Calculated properties

At the hybrid DFT (HSE06) level, ZrRuFeGe in F-43m (remark: doubtful) shows an effective mass of electrons of 1.24 m_0.
According to hybrid DFT (HSE06), MgPd3Ag2 in P-3m1 has an average volume per atom of 16.1 A^3/atom.
According to DFT-PBEsol, Rb2LaBiS4 in P2/m has a ΔEf of -1.37 eV/atom.
At the PET-OMat-S (machine-learned potential) level, cubic Ge3As4 in I-43d (at the lattice parameters of Zr3As4) shows a lowest optical-branch frequency at the BZ center (negative for an imaginary mode) of 20.92 cm-1.
According to MS0, rhombohedral Ga5P4Bi in R3m has an average volume per atom of 22.3 A^3/atom.
At the PET-OMat-S (machine-learned potential) level, tetragonal AuAg4 in I4/m (external pressure of 2.5 GPa) (remark: without LO-TO splitting) shows a top zone-centre optical mode of 149 cm-1.
According to rVV10, trigonal Tl3Ga3S3Te2Se in P31m (remark: without LO-TO splitting) has a top zone-centre optical mode of 223 cm-1.
At the r2SCAN+D3(BJ) level, monoclinic ordered Bi2Te0.5Se2.5 in Cm (remark: without LO-TO splitting) shows a top zone-centre optical mode of 177 cm-1.
At the hybrid DFT (HSE06) level, orthorhombic PdNiSi2 in Pmc21 shows a calculated band gap of 0.00 eV.
According to hybrid DFT (HSE06), hexagonal ScAgSi in P-6m2 has a near-Fermi-level density of states (DOS, window half-width ≈ 0.2 eV) of 0.373 states/eV per atom, an average vF of 6.394 10⁵ m/s, an arithmetic mean of the Voigt and Reuss shear moduli of 59.23 GPa, a Hill-averaged Young's modulus of 149.4 GPa, an elastic stiffness constant C11 of 213.0 GPa and an elastic stiffness constant C12 of 84.49 GPa.
At the DFT-PBEsol level, monoclinic MgBe2SeS2 in Cc (under uniaxial strain of +2.4% in the [001] direction) shows a calculated band gap of 2.80 eV.
At the DFT-PBEsol level, tetragonal Li2TlSbO4 in I-42m shows a total (electronic + ionic) dielectric constant of 13.3.